Calculated properties

Task: estimate the LDA result for NaAgAl2Se4 in I-4, no. 82.
Answer: CBM effective mass 0.17 m0

Task: estimate the mBEEF result for the (010) surface of Nb5Cr in Cmmm (6.7 Å film) (remark: doubtful: it includes the strain energy of another functional's geometry).
Answer: surface energy per unit area 2.2 J/m²

Task: estimate the HSE06 result for HfTiZr4Ga4 in P4/m (remark: doubtful: a missing or small moment may come from starting with too little spin, or none).
Answer: formation energy referenced to the P4/mbm phases of HfZr2Ga2 and TiZr2Ga2 -4.612 meV atom⁻¹

Task: estimate the HSE06 result for a (311) slab of fluorite-type PtSn2 (7.8 Å film) (remark: doubtful: it includes the strain energy of another functional's geometry).
Answer: surface energy per unit area 0.8 J/m²